When the gas-phase reaction FeF → Fe + F is calculated with PBE0-D3(BJ) (remark: a ground state's spin is unsure), the R(Fe-F_LG) in the reactant, LG = leaving group is 1.777 angstrom, the Wiberg-Mayer bond order to the leaving group (total) is 0.50, the inverse compliance constant of the breaking bond is 362 N/m, the net charge on the dissociating ligand in the undissociated reactant from Bader analysis is -0.74 e and the electronic dissociation energy to frozen fragments is 466 kJ/mol.

When the P(O) defect in α-quartz SiO₂ in No. 154 (overall spin moment 1 μB when the defect charge is +4, 0 μB when it is +3, metastable arrangement when it is +3) is calculated with r2SCAN (remark: it has rearranged away from the named sites; one charge is never the lowest (negative U); a lower electronic state was found; an unsure charge correction; such barriers missed their lab check, and real ones can be far lower), the non-radiative electron-capture barrier by Marcus theory, starting from charge state +4 is 2.09 eV, the classical barrier for hole capture at charge state +3 (configuration-coordinate diagram) is 0.42 eV and the Marcus barrier height for hole trapping at the defect with charge +3 is 0.40 eV.